{"compound": "β2(2×4) reconstruction of otherwise bare GaAs(001)", "system": "reaction CH3* + H* → CH4(g) (recombinative desorption) at a threefold atom at the trench's edge and the dimer atom that it bears (Ga-CH3 and As-H), 2.55 nm² surface cell", "method": "RPBE//r²SCAN+rVV10", "remark": "not checked against measurements; the surface rearranged as it relaxed", "net reaction energy to the desorbed, separated products [eV]": -0.53, "reaction energy to the adsorbed products, before desorption [eV]": -0.39, "product desorption energy [eV]": -0.15}
{"compound": "elementary step CH3C(CH2)OH* + * → CH3C(CH)OH* + H* on Rh(111)", "method": "RPBE//rev-vdW-DF2", "remark": "not checked against measurements", "reaction energy with each species adsorbed separately [eV]": -0.09}
{"compound": "amorphous Si3N4 film surface with NH2 and NH site densities of 4.3 and 4.3 nm⁻², respectively", "system": "reaction [CH3O3S]* + HfCl4 → Cl* + [CH3O3S]HfCl3 at a full inhibitor layer of methanesulfonic acid (bound by MeSO3H + NH2* → CH3SO3* + NH3; 3.4 per nm²), 1.16 nm² supercell", "method": "HSE06-D3(BJ)//r²SCAN+rVV10", "remark": "not checked against measurements; its edge-sharing tetrahedra may be unusually reactive; one patch of a glass that a learned potential made; the slab has a lower form", "ΔE_rxn (separated reactants → adsorbed products) [eV]": -0.64, "reaction energy including product desorption, relative to the separated reactants [eV]": 0.46}
{"compound": "surface decomposition of CH2CCH* to CHCCH* + H* on the Si termination of TaSi2(10-12)", "method": "rev-vdW-DF2", "remark": "not checked against measurements; the surface itself rearranges", "reaction energy with each species adsorbed separately [eV]": -0.12}
{"compound": "elementary step SiH2Cl* + * → SiH2* + Cl* on Mo(321)", "method": "rev-vdW-DF2", "remark": "not checked against measurements", "reaction energy with each species adsorbed separately [eV]": -1.09}
{"compound": "otherwise chlorine-covered, 2×1-reconstructed (001) surface of silicon", "system": "reaction CH3* + H* → CH4(g) (recombinative desorption) at the two atoms of one dimer (Si-CH3 and Si-H), 2.36 nm² supercell", "method": "HSE06-D3(BJ)//r²SCAN+rVV10 with a CCSD(T) cluster correction", "remark": "not checked against measurements; the reference surface relaxed to a lower form", "E(separated products) − E(initial state) [eV]": 2.14, "reaction energy (to the adsorbed products, before desorption) [eV]": 1.94, "gaseous product desorption energy [eV]": 0.20}
{"compound": "the reaction CH3C(O)CHCHCHCH* → CH3C(O)CHCCHCH* + H* on Ir(111)", "method": "rev-vdW-DF2", "remark": "not checked against measurements", "reaction energy with each species adsorbed separately [eV]": -0.28}
{"compound": "PF2* → PF* + F* on Al/Rh-terminated RhAl(110)", "method": "optB88-vdW//rev-vdW-DF2", "remark": "not checked against measurements", "reaction energy with each species adsorbed separately [eV]": -0.12}
{"compound": "bare (110) face of tungsten", "system": "reaction Mo(cht)(CO)3 → C10H7MoO3* + H* (by C-H scission; Mo(cht)(CO)3 = tricarbonyl(cycloheptatriene)molybdenum) at a full inhibitor layer of (dimethylamino)trimethylsilane (bound by SiMe3(NMe2) → SiC5H14N* + ½ H2; 2.0 per nm²), less one molecule per cell,, 1.48 nm² supercell", "method": "rev-vdW-DF2//r²SCAN+rVV10", "remark": "not checked against measurements; other bonds change too", "ΔE_rxn (separated reactants → adsorbed products) [eV]": -5.44}
{"compound": "pristine TiN(100)", "system": "reaction [C5H7O2]* + TiCl4 → Cl* + [C5H7O2]TiCl3* at a full inhibitor layer of acetylacetone (enol) (bound by Hacac → C5H7O2* + ½ H2; 3.4 per nm²), less one molecule per cell,, 1.78 nm² supercell", "method": "rev-vdW-DF2//r²SCAN+rVV10", "remark": "not checked against measurements", "ΔE_rxn (separated reactants → adsorbed products) [eV]": -0.96}
{"compound": "conversion of adsorbed Al(C2H5)3 and adsorbed NiCl2 into adsorbed Al(C2H5)3Cl and adsorbed NiCl on Al/Ni-terminated NiAl(110)", "method": "r²SCAN+rVV10//rev-vdW-DF2", "remark": "this method puts whole depositions too far uphill", "reaction energy with each species adsorbed separately [eV]": 0.43}
{"compound": "Cl loss from adsorbed MoO(NH2)Cl4 to give MoO(NH2)Cl3* and Cl* on β-Mo2N(001) with Mo/N termination", "method": "RPBE//rev-vdW-DF2", "remark": "this method puts whole depositions too far uphill", "reaction energy with each species adsorbed separately [eV]": -3.03}
{"compound": "carbon-doped oxide (SiCOH) with two CH3 for every three Si (amorphous Si27C18O45H54 model)", "system": "reaction Si-O + HCl → Si-Cl + H-O of one molecule with one Si-O bond, lowest-lying among such bonds considered", "method": "rev-vdW-DF2 on r²SCAN+rVV10 geometries", "remark": "the same calculation in r2SCAN+rVV10 missed its lab check on reaction energies; the glass is a bond-switching model", "reaction energy ΔE referenced to the isolated molecule and the bare glass, negative if favorable [eV]": -0.23}
{"compound": "reaction SiCl3N(CH3)2* → SiCl2N(CH3)2* + Cl* on Ru/Si-terminated CsCl-type RuSi(110)", "method": "r²SCAN+rVV10//rev-vdW-DF2", "remark": "not checked against measurements", "reaction energy with each species adsorbed separately [eV]": -0.81}
{"compound": "the reaction TiCpCl3* → Ti(cyclo[CCHCHCHCH])Cl3* + H* on Al-terminated γ-TiAl(110)", "method": "RPBE//rev-vdW-DF2", "remark": "this method puts whole depositions too far uphill; may include the slab's own magnetism", "reaction energy with each species adsorbed separately [eV]": 0.01}
{"compound": "surface reaction CH2CHCHCH2* + O* ⟶ CH2CHCHCH* + OH* on the Ru(10-15) slab", "method": "rev-vdW-DF2", "remark": "not checked against measurements", "reaction energy with each species adsorbed separately [eV]": 0.67}